Simulation summary

CdHgSSe (space group Pmm2, #25) by r²SCAN => formation energy -0.51 eV/atom
ordered Sn<sub>0.75</sub>Ge<sub>0.25</sub> (space group P3m1, #156) by GGA-PBE => formation energy 0.05 eV/atom